First-principles data

Compound	Space group	System	Method	Electron affinity [eV]
AsTeSe	C2/m	(20-1) surface, ending in Se over Te, from the bulk band edges	r²SCAN+rVV10	4.3
Cd2ZnTe2Se	Cmc21	(110) surface, ending in ZnSe over CdTe, from the bulk band edges	r²SCAN+rVV10	4.2